Q: What does PET-OMAD-S (machine-learned potential) give for Sn6SSe2Te3 [C2/m] (+2% biaxial strain in the (001) plane, other dimensions held)?
A: The strain energy is 7.036 meV per atom and the average of the two in-plane principal stresses (tension taken as positive) is 1.902 GPa.

Task: estimate the DFT (LDA) result for the titanium silicide TiSi [P4/nmm].
Answer: density of electronic states g(E) within roughly 0.2 eV on either side of the Fermi level 1.087 states/eV per atom

Q: What does optB88-vdW give for NaSb [P4/mmm] (on the lattice of NaBi)?
A: The density of electronic states g(E) within roughly 0.2 eV on either side of the Fermi level is 0.430 states/eV per atom and the avg. Fermi velocity v_F is 9.764 10⁵ m/s.

Q: What does PET-OMAD-S (machine-learned potential) give for the niobium molybdenum nitride NbMoN2 [P-3m1] (P-3m1-ordered, unlike-pair fraction 62%)?
A: The ΔE relative to the P-3m1 ordered structure (25% unlike pairs) is -20.37 meV per atom.

Q: What does GFN1-xTB (tight binding) give for wurtzite GaN [P63mc] (biaxially strained by +2% in the (0001) plane)?
A: The strain energy is 6.690 meV per atom and the average of the two in-plane principal stresses (tension taken as positive) is 3.980 GPa.

Q: What does DFT-PBE give for Ge2Bi2S2Te3 [Cm] (remark: doubtful)?
A: The electron effective mass m* is 0.20 mₑ.

Task: estimate the DFT-PBE result for delta-TaN [Fm-3m] (remark: without LO-TO splitting).
Answer: top zone-centre optical mode 380 cm-1

Task: estimate the EAM (force field) result for Fe2Co3Ni3 intermetallic [R-3m].
Answer: atomic volume 11.3 Å³/atom